When Pt diffusion along the coincidence interface of Cu(111) with β-Si3N4(0001) (matched at 9:1 surface cells, rotated by 0°, Si3N4 strained by -0.3% and -0.3%) is calculated with RPBE (remark: the same calculation in r2SCAN missed its lab check; an idealized interface), the Em(Pt_Cu–V_Cu) along [1̄01] is 1.24 eV and the Em(Pt_Cu–V_Cu) along [12̄1] is 1.24 eV.